Calculations on a Si atom (bonded to 4 O at 1.58 to 1.77 Å; 3.1 Å from the defect's centre; 5.5 Å into the amorphous SiO2 from the interface) at an O vacancy with added H (charge +3; 4.6 Å into the amorphous SiO2 from the interface) in a stack of model 2 of an amorphous SiO2 film on amorphous InGaZnO4 with HSE (remark: one small model of the interface; includes a wider rearrangement of the stack; atoms move off their sites; the passivant doesn't stay bonded at the defect) yield a ground-state intrinsic atomic orbital (IAO) charge on the silicon atom of 1.87 e. With HSE, we obtain for a Si atom (bonded to 3 Si at 2.31 to 2.36 Å and 1 Sb at 2.62 Å; bonded to the added Sb; 2.0 Å into the Si from the interface) at a Si dangling bond (backed by two Si and one O) with Sb in place of the Si (charge 0; 0.1 Å into the Si from the interface) in a stack of Si(001) with an overlayer of HfO2 (remark: one small model of the interface) a ground-state intrinsic atomic orbital (IAO) charge on the silicon atom of -0.13 e.